First-principles data

We ran ωB97M(2)//PBE0-D3(BJ) on the gas-phase reaction WF6 → WF5 + F and found that its enthalpy change for the reaction at 298 K is 490.4 kJ/mol.